Task: estimate the GGA-PBEsol result for Pd2Co7Sn3 in P3m1.
Answer: magnetic moment 0.75 μB per atom

Task: estimate the PBEsol+U result for a two-dimensional crystal of CrGaS<sub>2</sub>Cl<sub>2</sub> (using the CrGaS<sub>2</sub>Br<sub>2</sub> cell parameters).
Answer: magnetic moment 0.50 μB per atom

Task: estimate the revTPSS result for VMoN2 in P4/mmm (at 3 GPa) (remark: doubtful).
Answer: magnetic moment 0.14 μB per atom

Q: What does vdW-DF give for CaVO3 in Cmcm?
A: The magnetic moment is 0.20 μB per atom.

Task: estimate the GGA-PBEsol result for Mn3Ga in Pm (-0.75% biaxial strain in the (001) plane).
Answer: magnetic moment 0.00 μB per atom
In the lab, unstrained Mn3Ga (tetragonal D0_22, I4/mmm) shows a saturation moment per atom of 0.25 μB (approximate value).

Task: estimate the rVV10 result for RuCoNi<sub>2</sub>Al<sub>4</sub> in Pmmm, orthorhombic.
Answer: magnetic moment 0.03 μB per atom

Task: estimate the r²SCAN result for RbV<sub>3</sub>O<sub>8</sub> in P2<sub>1</sub>/m, monoclinic.
Answer: magnetic moment 0.00 μB per atom

Q: What does LDA+U give for a two-dimensional crystal of NiClI (in-plane strain: +2.4%, biaxial) (remark: doubtful)?
A: The magnetic moment is 0.67 μB per atom.

Q: What does PBE+D3(BJ) give for trigonal VReS4 in P-3m1 (+0.5% biaxial strain in the (0001) plane)?
A: The magnetic moment is 0.10 μB per atom.

Task: estimate the GGA-PBE result for Ca2FeNbO6 in P4/mmm.
Answer: magnetic moment 0.31 μB per atom

Q: What does GGA-PBE give for Co2Ag3Cu11 in P3m1?
A: The magnetic moment is 0.00 μB per atom.

Q: What does r²SCAN give for Li<sub>2</sub>VF<sub>6</sub> in P4<sub>2</sub>/mnm, tetragonal?
A: The magnetic moment is 0.11 μB per atom.